{"formula": "cubic CuZr2S4", "sg": "Fd-3m", "xc": "DFT-r2SCAN", "rigidity modulus [GPa]": 34, "Young's modulus [GPa]": 91}
{"formula": "Cu2CdSnSeS3", "sg": "Cm", "case": "temperature: 300", "xc": "Boltzmann equation in PET-MAD, on a structure that the potential relaxed and DFT didn't", "ratio of coherences' conductivity κC to total lattice thermal conductivity at 300 K (Boltzmann equation, machine-learned force field) [%]": 2.63, "four-phonon scattering fraction for heat-carrying phonons at 300 K (BTE, MLIP) [%]": 20.2, "κ-weighted median phonon MFP (MLIP, BTE, 300 K) [nm]": 103.5, "lattice thermal conductivity along the a axis at 300 K from the Boltzmann transport equation with a machine learning interatomic potential [W m⁻¹ K⁻¹]": 4.68, "κL along b at 300 K (BTE, MLIP) [W m⁻¹ K⁻¹]": 3.85, "MLIP-based BTE lattice thermal conductivity along c at 300 K [W m⁻¹ K⁻¹]": 4.21}
{"formula": "triclinic Bi3InTa4O16", "sg": "P1", "xc": "DFT-HSE06", "formation energy from the elements [eV atom⁻¹]": -2.3}
{"formula": "monoclinic SrCa4O5", "sg": "C2/m", "xc": "DFT-r2SCAN", "BTE-calculated LTC along the a axis at 600 K using r2SCAN [W m⁻¹ K⁻¹]": 3.81, "κL along b at 600 K (r2SCAN, phonon BTE) [W m⁻¹ K⁻¹]": 4.58, "κL,c(600 K) from DFT (r2SCAN) + phonon BTE [W m⁻¹ K⁻¹]": 3.42, "Λ at κ_cum/κL = 0.5 (r2SCAN phonon BTE, 600 K) [nm]": 14.3, "average LTC at 600 K excluding isotope scattering, from r2SCAN Boltzmann transport calculations [W m⁻¹ K⁻¹]": 3.80, "four-phonon contribution to the total scattering rate of heat-carrying phonons at 600 K (BTE, r2SCAN) [%]": 12.4}
{"formula": "(40-1) monoclinic La3Mg7Ir4 surface", "sg": "C2/m", "xc": "DFT-r2SCAN", "vacuum work function [eV]": 2.8}
{"formula": "Li3Ni5O10", "sg": "P-1", "xc": "r2SCAN+U", "largest site-resolved magnetic moment [Bohr magnetons]": 0.98, "magnetization [T]": 0.00, "lowest energy among non-FM spin configurations, referenced to FM [meV per magnetic atom]": -3}
{"formula": "orthorhombic RbInBr4", "sg": "Pnna", "xc": "DFT-r2SCAN", "effective mass of electrons [mₑ]": 0.58}
{"formula": "tetragonal Bi2NiO6", "sg": "P42/mnm", "case": "temperature: 300", "xc": "DFT-HSE06", "remark": "without scattering by spins", "largest eigenvalue of the κl tensor at 300 K (HSE06 + BTE) [W m⁻¹ K⁻¹]": 13.80, "average isotopically pure lattice thermal conductivity at 300 K (BTE, HSE06) [W m⁻¹ K⁻¹]": 12.74, "a-axis lattice thermal conductivity at 300 K (BTE, HSE06) [W m⁻¹ K⁻¹]": 12.12, "lattice thermal conductivity along the b axis at 300 K from the Boltzmann transport equation with HSE06 [W m⁻¹ K⁻¹]": 12.12, "lattice thermal conductivity along the c axis at 300 K (BTE, HSE06) [W m⁻¹ K⁻¹]": 13.80}
{"formula": "tetragonal Sc2OsAl", "sg": "P4/mmm", "xc": "DFT-r2SCAN", "rigidity modulus [GPa]": 72, "Young's modulus [GPa]": 179}
{"formula": "trigonal Mo2Te3Se", "sg": "P3m1", "xc": "HSE06+D3", "computed minimum direct energy gap [eV]": 1.40, "density [g/cm³]": 8.29, "formation energy with respect to competing phases [meV/atom]": 19}
{"formula": "InSn2I5", "sg": "I4/mcm", "xc": "HSE06 with spin-orbit coupling where it matters, over all directions", "effective mass of electrons [mₑ]": 0.32}
{"formula": "rhombohedral Pb4Sb3", "sg": "R-3m", "xc": "rev-vdW-DF2", "formation energy from the elements [eV atom⁻¹]": 0.0}
{"formula": "CaNi2Ge2", "sg": "I4/mmm", "xc": "DFT-r2SCAN", "B0 [GPa]": 97}
{"formula": "cubic Fe2CrAl", "sg": "Fm-3m", "xc": "DFT-r2SCAN", "solar absorption efficiency of a flat surface [%]": 40, "visible light transmittance of a film 10 nm thick [%]": 19, "plasmonic figure of merit −ε′/ε″ at 532 nm": 0.00, "R(532 nm) [%]": 54}
{"formula": "CuFeO3", "sg": "P2/m", "xc": "r2SCAN+U", "density [g/cm³]": 5.50, "formation energy with respect to competing phases [meV/atom]": 106}
{"formula": "enargite-type copper selenophosphate", "xc": "r2SCAN+rVV10", "formation energy from the elements [eV atom⁻¹]": -0.2}
{"formula": "tetragonal Ag2CuSbS4", "sg": "I-42m", "xc": "DFT-r2SCAN", "computed Eg [eV]": 0.0}
{"formula": "ZnMnTe2", "sg": "P-4m2", "xc": "r2SCAN+rVV10", "atomic volume [Å³/atom]": 29}
{"formula": "trigonal BaSi2", "sg": "P-3m1", "xc": "DFT-r2SCAN", "ρ(300 K) for 8 nm × 8 nm wire (r2SCAN, SOC-corrected where applicable) [μΩ-cm]": 57.1, "Drude relaxation time at 300 K (r2SCAN, with any spin-orbit correction) [fs]": 12.8, "ρph(77 K) from Ziman's formula (r2SCAN, with any SOC correction) [μΩ-cm]": 3.97, "Drude plasma frequency from r2SCAN, SOC-corrected where applicable [eV]": 3.45, "temperature coefficient of the phonon-limited resistivity at 300 K (r2SCAN, with any spin-orbit correction) [% per K]": 0.387, "r2SCAN electrical resistivity anisotropy ratio (max/min, including any SOC correction)": 1.75}
{"formula": "orthorhombic Sr2ZnSi3", "sg": "Imm2", "case": "spin-orbit: if heavy", "xc": "DFT-r2SCAN", "logarithmic average phonon frequency ω_log in r2SCAN, including any spin-orbit correction [meV]": 17.7, "clean-limit λL (r2SCAN, SOC-corrected where applicable) [nm]": 62, "r2SCAN superconducting coherence length in the clean limit, including any spin-orbit correction [nm]": 287, "r2SCAN Fermi-surface spread of the superconducting gap Δk, including any spin-orbit correction [%]": 66, "λep⟨(ħω)²⟩ in r²SCAN, including any correction for spin–orbit coupling [meV²]": 280}
{"formula": "monoclinic Y3Cu2Ge4", "sg": "C2/m", "xc": "DFT-r2SCAN", "line resistivity at 8 nm linewidth and 300 K (square cross-section, r2SCAN) [μΩ-cm]": 50.4}
{"formula": "TiSnO4", "sg": "Cmm2", "xc": "DFT-HSE06", "a-axis lattice thermal conductivity at 300 K (BTE, HSE06) [W m⁻¹ K⁻¹]": 8.74, "lattice thermal conductivity along the b axis at 300 K from the Boltzmann transport equation with HSE06 [W m⁻¹ K⁻¹]": 13.43, "lattice thermal conductivity along the c axis at 300 K (BTE, HSE06) [W m⁻¹ K⁻¹]": 16.71, "phonon mean-free-path at a normalised accumulated thermal conductivity of 0.5 at 300 K (Peierls–Boltzmann equation, HSE06) [nm]": 35.9, "average isotopically pure lattice thermal conductivity at 300 K (BTE, HSE06) [W m⁻¹ K⁻¹]": 13.11, "τ_4ph⁻¹/τ_tot⁻¹ for heat-carrying phonons at T = 300 K (HSE06, Boltzmann equation) [%]": 10.3}
{"formula": "hexagonal Ru3Rh", "sg": "P63/mmc", "xc": "G0W0@r2SCAN", "excited-electron lifetime at 2 eV from one-shot GW [fs]": 4.5, "λ_IMFP of electrons at an energy of 2 eV (G0W0) [nm]": 3.17, "λ_IMFP of electrons at an energy of 5 eV (G0W0) [nm]": 2.0, "G0W0 hole lifetime at 2 eV [fs]": 6.9, "hot-hole inelastic mean free path λh at 2 eV from one-shot GW [nm]": 2.4}
{"formula": "(110) tetragonal Nb3AuZn surface", "sg": "I4mm", "xc": "DFT-r2SCAN", "vacuum work function [eV]": 4.5}